crystal, symmetry, case, theory, remark, electron affinity χ [eV], experimental value
2H-SnS2, No. 164, "two-dimensional structure, 2-layer", PBEsol+D3, -, 5.23, SnS2 (P-3m1): electron affinity 4.2 eV
BaAuSn, Imm2, "(100) surface, 4.9 Å film", HSE06 hybrid DFT, doubtful: this k-mesh is coarse for a metal, 2.51, -
SrCaMgP2, -, "(110) surface slab, about 8 Å thick, orientation given in the ordered crystal's axes, with cadmium in place of the outermost calcium", r2SCAN meta-GGA, -, 2.77, -
PtSSe, No. 12, "two-dimensional structure, 3-layer", r2SCAN meta-GGA, -, 4.72, -
ScTeI, Pmmn, "sheet, 1 layer", r²SCAN+D3(BJ), -, 4.37, -
LiSnBr3(010) slab, No. 11, thickness t = 4.3 Å, HSE06 hybrid DFT, -, 2.68, -
ordered In0.6Al0.4As0.2Sb0.8(100) slab, No. 119, thickness t = 4.5 Å, DFT (PBEsol), -, 4.30, -
NiTa2F12, No. 2, "two-dimensional structure, thickness 1 layer", r²SCAN+rVV10, -, 5.00, -
CaSn2Te3, -, "(001) surface slab, film thickness ~13 Å, {110}-oriented with respect to the parent cubic axes, S in place of the outermost Te", DFT-LDA, -, 4.52, -
BeHg3Te4(100) slab, No. 121, thickness t = 12.6 Å, HSE06 hybrid DFT, "doubtful: the cells may differ in a second way, such as a distortion that only some of them made, so their differences needn't come from the stated change", 3.81, -
Li4SeO5, C2/c, "(001) surface, 11.6 Å film", TASK, -, 1.09, -
Rb2O(11-20) slab, No. 166, thickness t = 8.3 Å, HSE06 hybrid DFT, -, 1.16, -